Calculated properties

hydroxylated wurtzite ZnO(0001), with 5.6 bridging OH per nm², surface Zn atom (bonded to 4 O; 1.3 Å below the adsorbate-free surface's top heavy atom; one of 2 alike) beside intact adsorbed SiH2Cl2, coverage 0.92 per nm² by PBEsol ΔSCF on r²SCAN+rVV10 geometries (remark: its lab check passed, but had no case like this; the slab has an unscreened polarization field; the slab's own field lowers the top's lines by roughly 0.2 eV against the substrate's; at best metastable, as a reacted form is lower; a bond of the surface opens) → core-level Zn 2p3/2 binding-energy shift (relative to the substrate's own line) 0.31 eV